compound, symmetry, system, functional, remark, result
InGaZnO4, P2/m, "vacancy of In next to interstitial H, Ga and Zn ordered in rows, charge -1, spin 1/2, on the In site with 6 O at a mean 2.19 Å, about Cs symmetry, nucleus: H with 1 O at 0.97 Å, part of the defect, 3.57 Å from the atom with the most spin", DFT-HSE06, -, isotropic ¹H hyperfine coupling a 0.01 MHz; axial ¹H hyperfine coupling b (A∥ = a + 2b) 1.74 MHz; net spin on the atom (in its Voronoi cell) 0.000 electrons
amorphous In-Ga-Zn oxide (In:Ga:Zn = 1:1:2), -, "O atom (bonded to 2 In, 1 Ga and 1 Zn; 3.76 Å from the defect) at interstitial H (charge -1; as H on metal; nearest metals Zn at 1.8 Å, In at 1.9 Å, Zn at 2.9 Å, Ga at 3.0 Å and Zn at 3.2 Å)", DFT-r2SCAN, "not checked against measurements; a learned potential made the glass; usually not the lowest form at this charge; without the cell's charged background, about 0.2 eV higher per unit of positive charge; with the core hole its sign may differ", initial-state O 1s binding-energy shift (relative to its element's mean in the defect-free film) -0.14 eV; initial-state O 1s binding-energy shift (relative to the same atom without the defect) -0.11 eV
wurtzite AlN with Zn on 16.7% of the cation sites and Hf on 16.7% of the cation sites, -, "stress-free, one quasi-random Al32Zn8Hf8N48 cell, single domain", r2SCAN+rVV10, not checked against measurements, elastic constant C11 321 GPa; elastic constant C12 144 GPa; elastic constant C13 124 GPa; elastic constant C33 266 GPa; elastic constant C44 95 GPa
gaseous Mn(iPr-amd)⁻, -, "sextet, anion of: (N,N'-diisopropylacetamidinato)manganese", ωB97X-D3(BJ), -, shortest Mn-N distance (center to ligand) 2.241 Å; longest Mn-N distance (center to ligand) 2.258 Å; N-Mn-N angle 59 degrees
BaPtGe3, "I4mm, #107", relaxed using the r2SCAN functional, HSE06 + Boltzmann transport with a constant mean free path, not checked against measurements, "transverse orbital magnetoresistance Δρ/ρ (averaged over three axes, with field times mean free path at 100 T nm) 1.5 %; transverse orbital magnetoresistance Δρ/ρ (averaged over three axes, with field times mean free path at 1000 T nm) 40 %; longitudinal orbital magnetoresistance Δρ/ρ (averaged over three axes, with field times mean free path at 100 T nm) 0.68 %; longitudinal orbital magnetoresistance Δρ/ρ (averaged over three axes, with field times mean free path at 1000 T nm) 13 %"
tantalum, "Im-3m, #229", "freestanding [111]-oriented nanowire, 0.57 nm in diameter,, periodic cell of 4 atoms, current parallel to the wire, at 300 K", DFT-r2SCAN, "not checked against measurements; partly reconstructed from the ideal cut; magnetic here, unlike the bulk, perhaps spuriously", ballistic conductance 4.44 G₀; ballistic conductance per cross-sectional area 1.36 ×10¹⁵ S/m²; ratio to the bulk's ballistic conductance per area 0.798; ratio to the bulk's conductivity (at the same constant relaxation time) 1.03; share of the ballistic conductance in the majority spin channel 47 %
amorphous SiO2 with 4.1 OH per nm², -, "inhibitor layer of imidazole (bound by imidazole → imidazole*), 1.45 nm² cell, 0.7 molecules per nm²", transition-state theory on optB88-vdW//r2SCAN+rVV10, r2SCAN+rVV10 missed its lab check on layers' densities and losses; one patch of a glass that a learned potential made; the slab has a lower form; this layer may not form, log10 of the rate constant of molecular desorption in s⁻¹ (150 °C) 0.9; log10 of the rate constant of molecular desorption in s⁻¹ (250 °C) 4.0; log10 of the rate constant of molecular desorption in s⁻¹ (350 °C) 6.0; log10 of the rate constant of molecular desorption in s⁻¹ (450 °C) 7.5
S at the Σ7(111) twist GB in fcc Cu, -, one solute per 1.16 nm² of boundary area, RPBE, only its sign in r2SCAN was checked against measurements, Rice-Wang change in the work of separation per solute atom (negative if embrittling) (solute left where the cleavage finds it) -0.84 eV
"CH3CH2CH2C(ads) on Si-terminated TiSi2(111), C54 phase", -, -, rev-vdW-DF2, this method missed its lab check, formation energy (against CH4(g) and H2(g)) 2.94 eV
bare Mo(110) surface, -, "MoCl5 adsorbed on a full inhibitor layer of phenol (bound by phenol → C6H5O* + ½ H2; 2.6 per nm²), supercell area 1.54 nm², p_gas = 10 Pa", transition-state theory on optB88-vdW//r2SCAN+rVV10, "not checked against measurements; each molecule is taken to wait as the bound ion; the adsorbed precursor is ionized, so this holds only at about one per cell; with estimated vibrations", "log10 of the equilibrium fractional coverage by the intact molecule, ignoring reactions (400 °C) -3.2"
SiCl4* → SiCl3* + Cl* on the Si-terminated TaSi2(10-12) surface, -, -, rev-vdW-DF2, this method missed its lab check, activation barrier from the adsorbed reactant 0.49 eV; energy of the transition state relative to the gas-phase reactant 0.08 eV
"F-Si(100) surface (2×1, 1 F on each dimer atom)", -, "etch step (*Si)2(*SiF)SnF + HF(g) → (*Si)(*SiF)SnF2 + *SiH (HF breaking the Sn-Si back bond; Sn in place of the reacting Si atom), A_cell = 1.18 nm²", HSE06-D3(BJ)//r2SCAN+rVV10, "its k-points omit Γ, so the gap may be too wide", "calculated gap of the thin slab with its surface states (before the step) 1.84 eV; highest occupied level of the slab (before the step, relative to vacuum) -7.20 eV; lowest unoccupied level of the slab (before the step, relative to vacuum) -5.36 eV; calculated gap of the thin slab with its surface states (at the transition state) 1.76 eV; calculated gap of the thin slab with its surface states (with the products adsorbed) 1.96 eV"
scandium monosilicide, "Cmcm, #63", "(111) facet, outer planes as cut: Si/Sc/Sc/Si at depths of 0.0/0.1/0.7/0.9 Å, axes: 4.0 × 9.9 × 3.7 Å", r2SCAN+rVV10//rev-vdW-DF2, not checked against measurements, surface energy 1.47 J/m2
freestanding (111)-oriented monoclinic ZrO2 (P21/c) thin film with a thickness of 5 cation layers, -, H2O coverage of 6 per 49 Å² on each side, r2SCAN+rVV10, this method missed its lab check, "surface energy (mean of both faces, relative to the crystal and free H2O at 0 K) -0.67 J/m2; energy change from the bare film (per H2O taken up, negative if favorable) -1.150 eV"
nickel monoaluminide, "Pm-3m, #221", "random distribution of interstitial hydrogen, N_defects/N_sites = 11.8/100", DFT-PBEsol, -, "root-mean-square displacement of the atoms from their lattice sites 0.08 Å; largest principal strain against the perfect crystal at equal volume (in any cell, uncertain by up to 2 points) 0.5 %; mean number of Ni neighbors of an interstitial 2; mean number of Al neighbors of an interstitial 0.1"
cyclo[CH2CH2CH2CH2CH2CH] adsorbed on N/Ti-terminated TiN(100), -, -, rev-vdW-DF2, -, shortest bond from adsorbate C to surface Ti 2.23 Å; longest C-C bond length within the adsorbate 1.54 Å
one Ni atom on freestanding single-layer graphene hosting a DV(555-777) defect, -, -, rev-vdW-DF2 on r2SCAN+rVV10 geometries, the same calculation in r2SCAN+rVV10 missed its lab check, "binding energy (at its deepest site, against the free atom, positive if bound) 2.39 eV; energy relative to the free atom (at the transition state for passing through) 0.06 eV; energy relative to an adatom on the pristine sheet (at its deepest site) -0.88 eV; energy relative to an adatom on the pristine sheet (at the transition state for passing through) 1.57 eV"
amorphous indium gallium zinc oxide with an atomic ratio of In:Ga:Zn = 1:4:1, -, "O atom (bonded to 2 Ga and 1 Zn; 2.64 Å from the defect) at an O vacancy (charge +2; the missing O was bonded to 3 Ga; nearest metals Ga at 2.0 Å, Ga at 2.1 Å, Ga at 2.2 Å, Ga at 2.9 Å and Ga at 3.5 Å)", DFT-r2SCAN, such values missed their lab check; a learned potential made the glass; includes a lasting rearrangement of the glass, quadrupole coupling C_Q of ¹⁷O 5.46 MHz; field-gradient asymmetry η 0.46
titanium-doped β-Ga2O3 (C2/m) at a doping level of 9.5×10²⁰ cm⁻³ (2.5% of the gallium sites), -, "r2SCAN cell dimensions of the dopant-free crystal, periodic neutral dopants on 6-coordinate sites with O ligands, spin-orbit effects excluded", LAK on r2SCAN geometries, "not checked against measurements; dopant states pin the Fermi level, so the carrier count is an estimate", shift on doping of the lowest level into which the conduction band edge splits (majority spin) 0.059 eV; spectral weight of the lowest level into which the conduction band edge splits (majority spin) 85 %; shift on doping of the second-lowest level into which the conduction band edge splits (majority spin) 0.167 eV; spectral weight of the second-lowest level into which the conduction band edge splits (majority spin) 13 %
zinc oxide, "P63mc, #186", "wurtzite phase, under pure shear stress on the (10-10) plane in the [0001] direction", DFT-r2SCAN, -, true shear stress (at 1.4% shear strain) 0.55 GPa; true shear stress (at 3.5% shear strain) 1.35 GPa; true shear stress (at 7% shear strain) 2.67 GPa; true shear stress (at 10.5% shear strain) 4.00 GPa; true shear stress (at 14% shear strain) 5.33 GPa; true shear stress (at 17.5% shear strain) 6.68 GPa
an N dangling bond (backed by three Ga) with added H near the interface of Al2SiO5 on GaN(0001), -, "1.3 Å into the GaN from interface 2, the N face, (000-1), of GaN against Al2SiO5", DFT-HSE06, one site in one model; a lower structure may be missing; not checked against measurements, binding energy (positive if bound) relative to interstitial H 5.1 Å into the GaN (Fermi level at the VBM of GaN) 1.95 eV; binding energy (positive if bound) relative to interstitial H 5.1 Å into the GaN (Fermi level at mid-gap of GaN) 3.29 eV; binding energy (positive if bound) relative to interstitial H 5.1 Å into the GaN (Fermi level at the CBM of GaN) 2.41 eV
ordered Hf0.5Zr0.5O2, "Pc, #7", "Cu substitutional on Hf (CuHf), polar orthorhombic phase, Hf and Zr in alternate (001) planes, charge -1, spin 1, about C1 symmetry, nucleus: Cu with 5 O at 1.93 to 2.09 Å, part of the defect and with the most spin", r2SCAN on HSE06 geometries, "transition-metal guests' couplings missed their lab check; the orbital term is left out, and may be large", axial ⁶³Cu hyperfine coupling b (A∥ = a + 2b) 18.2 MHz
bare RuAl(110), -, "intact adsorbed AlEt3, coverage 1.00 per nm²", r2SCAN on r2SCAN+rVV10 geometries, -, work function with the adsorbate 4.02 eV
bare Ru(0001), -, "band of the in-plane vibration of H bonded to three Ru (the higher in wavenumber of 2 such; one mode per cell) at the reacting site before the step Et* + H* → C2H6 (earlier: C2H6 dissociates at a bond to H), 1.0 nm² cell", r2SCAN+rVV10, not checked against measurements, "infrared intensity (per cell, field normal to the surface) 0.0 km/mol"